Ta8Li (I4/mmm) was studied in PET-OMAD-S (machine-learned potential), where its arithmetic mean of the Voigt and Reuss shear moduli equals 41.86 GPa, its isotropic Young's modulus in the Voigt–Reuss–Hill (VRH) scheme equals 115.8 GPa, its elastic constant C<sub>11</sub> equals 200.3 GPa, its elastic constant C<sub>12</sub> equals 145.3 GPa, its elastic constant C<sub>13</sub> equals 147.7 GPa and its elastic constant C<sub>33</sub> equals 198.2 GPa.

Within SevenNet-0 (machine-learned potential), Bi<sub>2</sub>KO<sub>6</sub>Sc (R3) is found to have an arithmetic mean of the Voigt and Reuss shear moduli of 36.69 GPa, an isotropic Young's modulus in the Voigt–Reuss–Hill (VRH) scheme of 96.47 GPa, an elastic constant C<sub>11</sub> of 153.3 GPa, an elastic constant C<sub>12</sub> of 77.56 GPa, an elastic constant C<sub>13</sub> of 57.14 GPa and an elastic constant C<sub>33</sub> of 109.7 GPa.